Simulation summary

polar orthorhombic ZrO2 (space group Pca2_1) with 3.12% of the cations replaced by Ge and 3.12% by Ti, stress-free, one Zr30GeTiO64 SQS, homogeneous ferroelectric reversal, oxygen shifting across the cation planes via the Pbcm phase; r2SCAN+rVV10; volume per cation site at the transition state 32.73 Å³; theoretical band gap E_g (at the transition state) 3.58 eV
wurtzite GaN containing 33.3 at.% gadolinium relative to total cations, (0001) thin film, -2% epitaxial strain, one Ga32Gd16N48 SQS supercell, lowest unconstrained path found for ferroelectric switching of 48 f.u.; r2SCAN+rVV10 (remark: 4f levels left out); volume per cation site at the transition state 27.21 Å³; transition-state c/a ratio 1.692; theoretical band gap E_g (at the transition state) 2.18 eV
Tm-substituted polar orthorhombic Hf0.5Zr0.5O2 with Tm on 12.5% of cation sites and 3.12% of the O sites vacant to compensate it, fully relaxed, one Hf14Zr14Tm4O62 SQS, lowest unconstrained polarization switching pathway found for 32 f.u.; r2SCAN+rVV10 (remark: 4f levels left out); volume per cation site at the transition state 34.20 Å³; theoretical band gap E_g (at the transition state) 4.09 eV
zinc- and titanium-codoped wurtzite GaN, with 16.7% and 16.7% of cation sites occupied, respectively, (0001) thin film, 0% epitaxial strain, one Ga32Zn8Ti8N48 SQS supercell, lowest unconstrained path found for ferroelectric switching of 48 f.u.; r2SCAN+rVV10; volume per cation site at the transition state 23.48 Å³; transition-state c/a ratio 1.640; theoretical band gap E_g (at the transition state) 1.33 eV
wurtzite GaN containing 25 at.% neodymium relative to total cations, fully relaxed, one Ga36Nd12N48 SQS, uniform switching through the layered hexagonal (P6_3/mmc) structure; r2SCAN+rVV10 (remark: 4f levels left out); volume per cation site at the transition state 26.56 Å³; transition-state c/a ratio 1.437; theoretical band gap E_g (at the transition state) 1.16 eV
polar orthorhombic (Pca21) ZrO2 with N on 3.12% of the anion sites and compensating vacancies on 1.56% of the O sites, (111) film at +2% biaxial strain, Zr32O61N2 cell, uniform polarization reversal with oxygen crossing the cation planes, through Pbcm; r2SCAN+rVV10; volume per cation site at the transition state 34.24 Å³; theoretical band gap E_g (at the transition state) 3.20 eV
polar orthorhombic ZrO2 (space group Pca2_1) with 3.12% of the cations replaced by Sr and 6.25% by Ta, σ = 0, one Zr29Ta2SrO64 SQS supercell, coherent polarization reversal with polar/spacer layer exchange; r2SCAN+rVV10; volume per cation site at the transition state 34.20 Å³; theoretical band gap E_g (at the transition state) 4.37 eV
layered hexagonal Al0.75Sc0.25N (layers constrained to be planar) co-doped with 2.08% Be on the cation sublattice and 2.08% O on the anion sublattice, stress-free, Al35Sc12BeN47O SQS supercell, one configuration; r2SCAN+rVV10; cell volume normalised by the number of cation sites 21.13 Å³; axial ratio 1.256
rocksalt-structured Al0.67Sc0.33N with 4.17% of its cation sites taken by Mg and 4.17% by Hf, stress-free, Al28Sc16Hf2Mg2N48 SQS supercell, one configuration; r2SCAN+rVV10; cell volume normalised by the number of cation sites 19.18 Å³
polar orthorhombic (Pca21) Hf0.5Zr0.5O2 with Sc on 12.5% of the cation sites and compensating vacancies on 3.12% of the O sites, (001) film at -2% biaxial strain, one quasi-random Hf14Zr14Sc4O62 cell, uniform polarization reversal through the tetragonal structure; r2SCAN+rVV10 (remark: the polar phase is strongly distorted); volume per cation site at the transition state 32.42 Å³; theoretical band gap E_g (at the transition state) 4.29 eV
Ce-doped polar orthorhombic Hf0.5Zr0.5O2 (Pca2₁) with Ce on 12.5% of cation sites, (111) film, 0% biaxial strain, Hf14Zr14Ce4O64 SQS cell, homogeneous polarization switching via Pbcm with O crossing the cation planes; r2SCAN+rVV10; volume per cation site at the transition state 33.92 Å³; theoretical band gap E_g (at the transition state) 2.25 eV
GaN with 16.7% cation-site In doping in the layered-hexagonal (h-BN-type) phase, layers held planar, film constrained in plane to the (0001) net of the wurtzite phase, equibiaxial strain +2%, alloy modeled by one Ga40In8N48 SQS; r2SCAN+rVV10; cell volume normalised by the number of cation sites 23.36 Å³; axial ratio 1.500; in-plane film stress, averaged over the two in-plane directions (tensile > 0) -8.0 GPa
wurtzite BeO containing 16.7 at.% magnesium relative to total cations, fully relaxed, one Be40Mg8O48 SQS, lowest unconstrained polarization switching pathway found for 48 f.u.; r2SCAN+rVV10; volume per cation site at the transition state 15.42 Å³; transition-state c/a ratio 1.633; theoretical band gap E_g (at the transition state) 6.51 eV
layered hexagonal (held flat) GaN with Mg on 8.33% of the cation sites and Hf on 8.33% of the cation sites, clamped to the wurtzite phase's (0001) plane at -2% biaxial strain, one quasi-random Ga40Mg4Hf4N48 cell; r2SCAN+rVV10; cell volume normalised by the number of cation sites 22.50 Å³; axial ratio 1.641; in-plane film stress, averaged over the two in-plane directions (tensile > 0) -28.7 GPa
ZrO2 + 6.25 at.% Y + 6.25 at.% Nb (cation basis), orthorhombic Pbca, antipolar, on a (001) polar-phase template at +2% epitaxial strain, in its own energetically favored orientation, one Zr28Y2Nb2O64 quasirandom configuration; r2SCAN+rVV10; cell volume normalised by the number of cation sites 34.48 Å³; in-plane film stress, averaged over the two in-plane directions (tensile > 0) 7.3 GPa
layered hexagonal GaN co-doped with 16.7 cat% Ca and 16.7 cat% Zr, held flat, film constrained in plane to the (0001) net of the wurtzite phase, equibiaxial strain +2%, alloy modeled by one Ga32Ca8Zr8N48 SQS; r2SCAN+rVV10; cell volume normalised by the number of cation sites 24.56 Å³; axial ratio 1.415; in-plane film stress, averaged over the two in-plane directions (tensile > 0) -7.5 GPa